DFT results

NH3(a) → NH2(a) + H(a) on Ru(0001) precovered with 1.3 hexafluoroacetylacetonato ligands/nm² (1.59 nm² cell, hfac: hexafluoroacetylacetonate) was studied in rev-vdW-DF2 (remark: this method missed its lab check on clean surfaces' barriers; the clean surface's cell may differ in width), where its transition-state destabilization relative to the clean surface, both energies referenced to the gas (positive = less stable) equals -0.12 eV.